First-principles data

formula, system, theory, remark, result
isolated slab of 6 cation layers cut parallel to the (100) plane of β-Ga2O3 (space group C2/m), "indexed on a 12.2 × 3.0 × 5.8 Å cell, 2×1 cell, bare, doped with 1 Sn for Ga and 1 N for O per 35 Å² cell, dopants in the middle layers", r2SCAN+rVV10, not checked against measurements, solution energy (taking up rutile SnO2 and NH3 and giving off β-Ga2O3 and H2O) 1.956 eV per Sn; magnitude of the change in the vacuum-level step ΔE_vac due to doping 0.17 eV
"substrate-free ZrO2 film with a thickness of 6 cation layers, cut parallel to the (001) plane of the polar Pca21 crystal", "polar axis ∥ c, per 1×2 cell (53 Å²): 2 adsorbed OH⁻ (+P face), 2 adsorbed H⁺ (−P face), 1 Sn_Zr (outermost cation layer, −P face)", r2SCAN on r2SCAN+rVV10 geometries, not checked against measurements, solution energy (taking up rutile SnO2 and giving off monoclinic ZrO2) 0.197 eV per Sn